Simulation summary

formula & symmetry & system & method & result \\
\hline
intermetallic V$_{4}$AuGa & Cmmm & - & MACE-MPA-0 (machine-learned potential) & bulk modulus B$_{0}$ 141 GPa \\
YNiAuZn & R3m & +2.25% biaxial strain in the (0001) plane, other dimensions held & MS-PBEl & density of states N(E) averaged over approximately E$_{F}$ ± 0.2 eV 0.574 states/eV per atom; Fermi velocity averaged over the Fermi surface 5.518 10⁵ m/s; strain energy 13.48 meV atom⁻¹; average in-plane normal stress (+ tensile, − compressive) 4.736 GPa \\
Sn$_{6}$SiS$_{4}$O$_{4}$ & F$\bar{4}$3m & - & r²SCAN+rVV10 & mean atomic volume 20.6 A^3/atom \\
YNi2P2 & P-3m1 & on the lattice of ScNi2P2 & DFT (r2SCAN) & bulk resistivity × MFP, c direction 11.69 10⁻¹⁶ Ω m² \\